HSE gives a sheet of CrOCl (+1% uniaxial strain in its plane, at right angles to a shortest lattice vector) an electron affinity χ of 4.3 eV.
PET-OMAD-S (machine-learned potential) predicts that ScAuCd [P4/mmm, #123] (remark: without LO-TO splitting) has a highest optical phonon frequency at Γ of 237 cm⁻¹.
OFR2 gives Co$_3$Ni [P6$_3$/mmc, #194] a density of states within about 0.2 eV of the Fermi energy of 0.603 states/eV per atom, a DOS spin polarization near E$_F$ of -50.03 % and a maximum local spin moment of 1.688 μB.
GGA-PBEsol gives AgCu [P4/mmm, #123] a density of states within about 0.2 eV of the Fermi energy of 0.287 states/eV per atom, a mean Fermi velocity ⟨v$_F$⟩ of 10.01 10⁵ m/s, a G$_H$ of 43.22 GPa, a Hill Young's modulus E$_H$ of 117.4 GPa, an elastic constant C$_{11}$ of 210.8 GPa and an elastic constant C$_{12}$ of 85.87 GPa.
HSE06+D3(BJ) predicts that WV$_2$S$_2$Se$_4$ [P3m1, #156] (strained +3% in shear between [11$\bar{2}$0] and [1$\bar{1}$00]) has a maximum local spin moment of 1.242 μB.
r²SCAN predicts that Pb$_3$Mg$_2$Se$_5$ [R$\bar{3}$m, #166] has a V/N of 26 A^3/atom.
PET-OMat-S (machine-learned potential) gives Na$_2$AuBi$_3$ZrS$_8$ [C2/m, #12] (remark: without LO-TO splitting) a highest optical phonon frequency at Γ of 290 cm⁻¹.
HSE predicts that Rb$_2$PbI$_4$ [C2/m, #12] has a V/N of 47 A^3/atom.
SevenNet-l3i5+D3(BJ) (machine-learned potential) predicts that YSeO$_3$F [P$\bar{1}$, #2] has a B$_0$ of 44 GPa.
r²SCAN predicts that In$_3$Al$_4$P$_4$As$_3$ [R3m, #160] (4.5 GPa) has an electron effective mass m* of 0.35 m_0.
PET-MAD-S 1.6 (machine-learned potential) predicts that TaMo$_7$ [P4/mmm, #123] has a B$_0$ of 175 GPa.
MGGAC gives BaAgPTe$_4$ [I$\bar{4}$, #82] a calculated E$_{gap}$ of 1.1 eV.